First-principles data

When the magnesium aluminum selenide MgAl2Se4 [P-42m] is calculated with r²SCAN+rVV10, the shear modulus is 22 GPa and the Young's modulus is 57 GPa.
We ran DFT (r2SCAN) on the titanium vanadium nitride Ti2VN4 [Fd-3m] and found that its shear modulus is 122 GPa and its Young's modulus is 317 GPa.